## amorphous Ga-Zn oxide (Ga:Zn = 1:5), O atom (neighbours Zn at 1.96 Å (which has 3 O), Zn at 2.01 Å (3 O), Zn at 2.03 Å (4 O), Zn at 2.20 Å (4 O); 2.89 Å from the defect) at an O vacancy (charge +1; the missing O was bonded to 4 Zn; nearest metals Zn at 1.6 Å, Zn at 2.1 Å, Zn at 2.7 Å, Zn at 2.7 Å and Ga at 3.2 Å)
LAK on r2SCAN geometries results
remark: not checked against measurements; a learned potential made the glass; this form is never the stable one in HSE06
Fermi contact coupling A_iso of ¹⁷O: -66.0 MHz
oxygen-17 principal hyperfine parameter A of smallest magnitude: -56.5 MHz
principal ¹⁷O hyperfine coupling constant of intermediate magnitude: -56.6 MHz
oxygen-17 principal hyperfine parameter A of largest magnitude: -85.0 MHz

## a free-standing (110) film of 8 cation layers cut from polar orthorhombic (Pca21) ZrO2, polar axis c, with 1 HF taken up on each face per 37 Å² cell
r2SCAN on r2SCAN+rVV10 geometries results
remark: not checked against measurements
surface energy γ (mean of both faces, relative to the crystal and free HF at 0 K): 0.47 J m-2
relative energy ΔE taking the bulk m-phase (P21/c) and isolated HF at 0 K as zero: 187.8 meV per cation
energy of the parent bulk crystal relative to the bulk monoclinic (P21/c) phase: 50.0 meV per cation
[E(slab + n HF) − E(bare slab) − n E(HF)]/n: -2.734 eV

## bare Ge(001)-2×1 surface, reaction SiH3CH3(g) → SiH2CH3* + H* (dissociative adsorption) at the two atoms of one dimer (bare Ge and bare Ge), lateral cell area of 2.56 nm²
RPBE//r2SCAN+rVV10 results
remark: not checked against measurements
E_ads before reaction (negative = bound): 0.27 eV
E_rxn (product vs. separated reactants): -0.79 eV

## bare Si(001)-2×1 surface, reaction Si2H6(g) → Si2H5* + H* (dissociative adsorption) at the two atoms of one dimer (bare Si and bare Si), lateral cell area of 2.36 nm²
RPBE//r2SCAN+rVV10 results
remark: r2SCAN+rVV10 missed its lab check on barriers
activation energy from the adsorbed state: 0.18 eV
ΔE‡ measured from the infinitely separated reactants: 0.31 eV
barrier for the reverse reaction: 1.90 eV
overall energy barrier (largest rise from any state to a later one): 0.31 eV

## 3C-SiC (F-43m), Li on C's site, charge +3, Li relaxed off the site, like an interstitial beside a vacancy
HSE06 results
remark: from a small supercell, whose images affect the defect strongly
minimum principal value of the onsite force-constant tensor Φii of the lithium atom: 8.9 eV/Å²
on-site force constant of Li along the intermediate principal axis: 13.1 eV/Å²
largest eigenvalue of the on-site force-constant matrix of Li: 13.1 eV/Å²

## monoclinic P21/c HfO₂ with 6.25% cation-site Eu doping and 1.56% of O sites vacant for charge compensation, fully relaxed, single Hf₃₀Eu₂O₆₃ SQS
LDA results
remark: not checked against measurements
smallest pseudocubic lattice constant: 5.093 Å
intermediate pseudocubic lattice parameter: 5.152 Å
largest of the three pseudocubic cell lengths: 5.250 Å

## Hf5Pd9P7 (Amm2), r2SCAN structure, axes a < c < b
PBEsol results
Sharvin conductance per unit area through the (111) plane: 0.155 ×10¹⁵ S/m²

## alpha-quartz SiO₂ (P3₂21), C_O-Hᵢ pair, charge 0, spin 1/2, about C1 symmetry, nucleus: H with 1 C at 1.08 Å, part of the defect, 1.08 Å from the atom with the most spin
HSE06 results
isotropic ¹H HFCC a_iso: -55.3 MHz
¹H dipolar hyperfine coupling T (A∥ = a_iso + 2T): -17.9 MHz
N↑ − N↓ in the atom's Voronoi cell: 0.068 electrons
Ns↑ − Ns↓ in the atom's PAW sphere: -0.013 electrons
spin-up minus spin-down p occupation in the atom's PAW sphere: 0.006 electrons

## O₂ as a molecular interstitial in an amorphous oxide with cation composition In:Zn = 1:1, at a site beside a void where it rests at charge 0 as a triplet O2 molecule, with O bonded to In at 2.60 Å, and O bonded to Zn at 2.29 Å, Zn at 2.40 Å
HSE06 results
remark: a learned potential made the glass; not checked against measurements, and a related check on crystals missed; one site in one model
transition level (0/2-) below Ec: 0.46 eV

## initially bare m-HfO₂(1̄11) after adsorption of 3.1 HF/nm², reaction HF(g) → HF(surface, split or whole), A = 1.31 nm² per surface cell
r2SCAN+rVV10 results
remark: not checked against measurements; a rebuilt layer, which a real surface needn't reach
mean reaction energy between zero coverage and this coverage: -2.11 eV
incremental reaction energy, averaged from 1.5 per nm² up to this coverage: -2.00 eV

## uncoated Cu₂O(111) substrate, ordered monolayer of the alcohol C8H18O (R-OH → RO* + H*, R = octyl, H* on a surface anion), 4.84 molecules/nm², 3 per cell
rev-vdW-DF2 results
remark: this kind of calculation missed its lab check; a non-stoichiometric surface may be more stable; not every molecule is bonded to the surface; protons moved, so the layer isn't quite the equation's product; includes a rearrangement of the surface
z_max(molecules) − z_max(uncoated surface), excluding H atoms: 10.0 Å

## platinum-electrode stack, Pt(111)/a-SiO₂/Pt(111), with one oxygen vacancy, d = 1.7 Å from the electrode's outermost plane, interface 2, 2 Pt + 1 Si coordination, 9.9×10¹³ cm^-2
LAK results
remark: one site in one model; includes a wider rearrangement of the stack; another form of the defect shifts it differently; run without spin; only its sign was checked against measurements
electron Schottky barrier shift (positive if the effective work function rises): -0.20 eV

## cubic CoAl (Pm3̄m), freestanding 2.96 nm (100) film, 21-atomic-layer slab with two Al-terminated surfaces
r2SCAN on rescaled PBEsol geometries results
remark: this method missed its lab check on elements' work functions
work function: 3.73 eV

## amorphous InGaZnO4 of low density (5.53 g/cm³), O atom (bonded to 1 In, 1 Ga and 1 Zn; 2.99 Å from the defect) at interstitial H (charge -1; as a hydroxyl; nearest metals Ga at 2.4 Å, In at 2.6 Å, In at 2.8 Å, Ga at 2.8 Å and In at 2.8 Å)
r2SCAN results
remark: such values missed their lab check; a learned potential made the glass; the structure isn't a minimum in HSE06; metals trap two of the electrons, and in HSE06 such forms are almost never as stable as charge +1; includes a lasting rearrangement of the glass
nuclear quadrupole coupling constant C_Q of ¹⁷O: 4.83 MHz
quadrupolar asymmetry parameter ηQ: 0.42

## cubic Pd₅Cu₅B₂ (F4̄3m), r2SCAN-relaxed structure
r2SCAN results
vF (Fermi-surface average): 4.39 ×10⁵ m/s

## dissociation of OsF₆⁻ into OsF₅ and F⁻ in the gas phase
ωB97M-V//ωB97X-D3(BJ) results
remark: not checked against measurements
0 K dissociation energy: 5.56 eV

## CF₃C(O)O(ads) → CF₂C(O)O(ads) + F(ads) on the Rh(211) surface
RPBE//rev-vdW-DF2 results
remark: not checked against measurements
surface reaction energy ΔE, each adsorbate in its own cell: 0.43 eV

## orthorhombic (Pca2_1) Hf₀.₅Zr₀.₅O₂(001) ferroelectric capacitor with W(110) electrodes at zero bias, 8 cation planes thick, ordered alloy, bcc W strained to fit the film, single domain, polarization counted from cubic fluorite, with Si in place of all the outermost cations at its top interface, polarized away from the top interface
RPBE on r2SCAN+rVV10 geometries results
remark: not checked against measurements; an interface reacted
change in the top electron barrier on going from the stoichiometric to the off-stoichiometric interface: 0.07 eV

## the reaction CH3OH* + F* → CH3O* + HF* on Mo(110) precovered with 10.7 F per nm², 1.12 nm² cell
rev-vdW-DF2 results
remark: not checked against measurements; the layer rearranges into a lower form than its reference; the layer rearranges into a higher form than its reference, and a lower one may exist; an adsorbed state may be short-lived; the layer has a lower arrangement that the search missed
surface reaction energy ΔE, each adsorbate in its own cell: -0.08 eV

## Hf(NEtMe)4 adsorbed on Si0.5Ge0.5(100)-(2×1), with one Cl on each dimer atom, coverage 0.41 × 10¹⁴ cm⁻², molecular state
RPBE-D3//r2SCAN+rVV10 results
remark: not checked against measurements; the gap nearly closes, so it's sensitive to the cell and method; one random arrangement of the alloy
ΔE_ads (negative means binding): -0.60 eV

## 2H-MoS₂, point defect O_S, 2H polytype, at the measured lattice, charge 0, atom: S with 3 Mo at 2.39 to 2.40 Å, 4.1 Å from the defect
r2SCAN ΔSCF results
remark: such values missed their lab check, which had only other elements
S 2p BE shift vs. pristine crystal: 0.07 eV
initial-state contribution to the S 2p core-level shift relative to the perfect crystal: 0.05 eV
screening contribution to the S 2p binding-energy shift with respect to the pristine crystal: 0.02 eV

## the reactant complex of the gas-phase reaction MoOF4 + Si(NH2)4 → Mo(OSi(NH2)3)(NH2)F4, singlet; second reactant: a molecular model of an amino group; surface modeled: silicon nitride
PBE0-D3(BJ)//ωB97X-D3(BJ) results
remark: not checked against measurements
H_rel (298 K, separated reactants as zero): -66.6 kJ mol⁻¹

## β-Ga₂O₃, point defect Ir_Ga, 4i site, CN = 6 (O), mean d = 2.00 Å
DD-RSH-CAM results
zero-phonon line (ZPL) for hole capture at q = 0: 3.18 eV
lattice reorganization energy λ (h⁺ capture, initial q = 0): 0.79 eV
average phonon energy for hole capture in charge state 0: 81 meV
lower-bound estimate of the Huang–Rhys parameter S for hole trapping in charge state 0: 9.7
classical barrier for nonradiative hole capture in charge state 0: 1.81 eV
photoluminescence peak energy for radiative recombination of a valence-band hole with the defect in charge state 0: 2.39 eV

## HfZrO4 (Pc), F on O's site next to a vacancy of O, polar orthorhombic phase, Hf and Zr in alternate (001) planes, charge 0, spin 1/2, on the O site with 2 Hf and 1 Zr at a mean 2.11 Å and the O site with 2 Hf and 2 Zr at a mean 2.19 Å, about C1 symmetry, nucleus: F with 2 Hf at 2.19 to 2.28 Å, 1 Zr at 2.31 Å and 1 O at 2.50 Å, part of the defect, 5.12 Å from the atom with the most spin
r2SCAN on HSE06 geometries results
N↑ − N↓ in the atom's Voronoi cell: 0.006 electrons

## Si–N bond cleavage by F⁻ in the silicon nitride cluster model Si(OH)₃-NHSi(OH)₃ in aqueous solution, 3 additional explicit H₂O, etchant at 1 mol L⁻¹, associative reaction path
B3LYP-D4/C-PCM results
remark: this method missed its lab check; ωB97M-V's Si-N barriers are far below those from measured etch rates
free-energy increase ΔG at 25 °C between the two states identified by ωB97M-V as setting the barrier: 61.0 kJ mol⁻¹

## gas-phase dissociation GaHMeCl → GaHMe + Cl
ωB97M-V//ωB97X-D3(BJ) results
remark: not checked against measurements
BDE at 0 K: 4.64 eV

## gaseous CFCl2I⁺, doublet, cation of: dichlorofluoroiodomethane
ωB97X-D3(BJ) results
largest Cl–C–F bond angle: 113 deg
smallest ∠(Cl–C–I): 93 deg
largest Cl–C–I bond angle: 113 deg
F-C-I bond angle: 109 deg

## a-Al₂O₃ (7.2 OH/nm²), reaction Mo(cht)(CO)3 → Mo(cht)(CO)2* + CO (Mo(cht)(CO)3 = tricarbonyl(cycloheptatriene)molybdenum) at a full inhibitor layer of acetylacetone (enol) (bound by Hacac + OH* → C5H7O2* + H2O; 3.6 per nm²), less one molecule per cell,, slab cell with a surface area of 1.11 nm²
r2SCAN+rVV10 results
remark: not checked against measurements; one patch of a glass that a learned potential made; the slab has a lower form
final-state energy with products adsorbed, relative to reactants at infinite separation: 1.84 eV
overall reaction energy, separated reactants to separated products: 1.76 eV

## gas-phase reaction TiCl3(NEtMe) → TiCl3 + NEtMe
PBE0-D3(BJ) results
remark: not checked against measurements
bond dissociation enthalpy at 298 K: 290.3 kJ mol⁻¹
reaction entropy at 298 K and 1 bar: 184 J/(mol K)

## SiHOH on W(110)
rev-vdW-DF2 results
shortest Si–W bond length between adsorbate and surface: 2.46 Å
shortest H–W bond length between adsorbate and surface: 1.83 Å
r(O–H) within the adsorbate: 0.97 Å
r(O–Si) within the adsorbate: 1.65 Å
r(Si–H) within the adsorbate: 1.73 Å

## wurtzite AlN with Ca on 8.33% of the cation sites and Hf on 8.33% of the cation sites, stress-free, one quasi-random Al40Ca4Hf4N48 cell
PBEsol results
ε11^S (static, ⊥ c): 9.27
clamped static relative permittivity along the c axis: 11.74

## amorphous oxide with a metal composition of In:Ga:Zn = 4:2:3, O atom (bonded to 2 In, 1 Ga and 1 Zn; 2.93 Å from the defect) at an O vacancy holding two H (charge 0; as two H on metals; the missing O was bonded to 3 In; nearest metals In at 1.9 Å, In at 2.2 Å, In at 2.3 Å, Zn at 2.9 Å and Zn at 3.2 Å)
LAK on r2SCAN geometries results
remark: such values missed their lab check; a learned potential made the glass
nuclear quadrupole coupling constant C_Q of ¹⁷O: 2.43 MHz